MgV$_{3}$S$_{6}$O$_{24}$ (space group P1, #1) by r2SCAN+U -> electric field gradient V$_{zz}$ at Mg -0.38 ×10²¹ V/m², quadrupole asymmetry parameter for magnesium 0.92, Mg quadrupolar coupling constant C$_{Q}$ (absolute value) 1.85 MHz, highest Mg NQR frequency 0.495 MHz
ZrGaH (space group Pnma) by r2SCAN meta-GGA -> electric field gradient V$_{zz}$ at Zr -1.74 ×10²¹ V/m², quadrupole asymmetry parameter for zirconium 0.91, Zr quadrupolar coupling constant C$_{Q}$ (absolute value) 7.40 MHz, highest Zr NQR frequency 1.99 MHz, electric field gradient V$_{zz}$ at Ga 2.14 ×10²¹ V/m², quadrupole asymmetry parameter for gallium 0.69
ThCoGe (space group Cmcm) by r2SCAN meta-GGA -> electric field gradient V$_{zz}$ at Th -17.8 ×10²¹ V/m², quadrupole asymmetry parameter for thorium 0.32, Th quadrupolar coupling constant C$_{Q}$ (absolute value) 1337 MHz, highest Th NQR frequency 393 MHz, electric field gradient V$_{zz}$ at Co 6.91 ×10²¹ V/m², quadrupole asymmetry parameter for cobalt 0.14
Ru$_{2}$NbY (space group P4/mmm, #123) by r2SCAN meta-GGA -> electric field gradient V$_{zz}$ at Ru 1.97 ×10²¹ V/m², quadrupole asymmetry parameter for ruthenium 0.00, Ru quadrupolar coupling constant C$_{Q}$ (absolute value) 21.9 MHz, highest Ru NQR frequency 6.57 MHz
ordered BeTe$_{0.5}$Se$_{0.5}$ (space group P$\bar{4}$m2, #115) by r2SCAN meta-GGA -> electric field gradient V$_{zz}$ at Se -3.70 ×10²¹ V/m², quadrupole asymmetry parameter for selenium 0.00
In$_{2}$Mg (space group P2/m, #10) by r2SCAN meta-GGA -> electric field gradient V$_{zz}$ at Mg -0.03 ×10²¹ V/m²
C$_{15}$H$_{15}$MnN$_{5}$O$_{4}$ (space group P$\bar{1}$, #2) by r2SCAN+rVV10 -> electric field gradient V$_{zz}$ at Mn -3.92 ×10²¹ V/m², quadrupole asymmetry parameter for manganese 1, Mn quadrupolar coupling constant C$_{Q}$ (absolute value) 31.3 MHz, highest Mn NQR frequency 8.29 MHz
YKP$_{2}$Se$_{6}$ (space group P2$_{1}$2$_{1}$2$_{1}$, #19) by r2SCAN+rVV10 -> electric field gradient V$_{zz}$ at K -1.04 ×10²¹ V/m², quadrupole asymmetry parameter for potassium 0.21, K quadrupolar coupling constant C$_{Q}$ (absolute value) 1.52 MHz, highest K NQR frequency 0.765 MHz, electric field gradient V$_{zz}$ at Y 2.33 ×10²¹ V/m², quadrupole asymmetry parameter for yttrium 0.56
ordered MgTe$_{0.5}$S$_{0.5}$ (space group P3m1, #156) by r2SCAN+rVV10 -> electric field gradient V$_{zz}$ at Te 11.2 ×10²¹ V/m², quadrupole asymmetry parameter for tellurium 0.00, electric field gradient V$_{zz}$ at S -2.59 ×10²¹ V/m², quadrupole asymmetry parameter for sulfur 0.00, S quadrupolar coupling constant C$_{Q}$ (absolute value) 4.35 MHz, highest S NQR frequency 2.17 MHz
Sr4Cu3In (space group Pmm2) by r2SCAN meta-GGA -> electric field gradient V$_{zz}$ at In 6.24 ×10²¹ V/m², quadrupole asymmetry parameter for indium 0.09, In quadrupolar coupling constant C$_{Q}$ (absolute value) 116 MHz, highest In NQR frequency 19.4 MHz
CsCoFe2Cl8 (space group P-1) by r2SCAN+U+rVV10 -> electric field gradient V$_{zz}$ at Cs -7.09 ×10²¹ V/m², quadrupole asymmetry parameter for cesium 0.76, Cs quadrupolar coupling constant C$_{Q}$ (absolute value) 0.588 MHz, highest Cs NQR frequency 0.118 MHz, electric field gradient V$_{zz}$ at Co 8.35 ×10²¹ V/m², quadrupole asymmetry parameter for cobalt 0.23
Au$_{2}$Ca$_{5}$N$_{4}$ (space group P4/ncc, #130) by r2SCAN meta-GGA -> electric field gradient V$_{zz}$ at N 4.98 ×10²¹ V/m², quadrupole asymmetry parameter for nitrogen 0.67, N quadrupolar coupling constant C$_{Q}$ (absolute value) 2.46 MHz, highest N NQR frequency 2.26 MHz